AgAuCaY [No. 216]
functional: r²SCAN-L
remark: doubtful: it includes the strain energy of another functional's geometry
E_f: -0.5 eV per atom

Ca2Se4Sn [No. 55]
functional: r²SCAN+SOC
remark: doubtful: it includes the strain energy of another functional's geometry
E_f: -1.5 eV per atom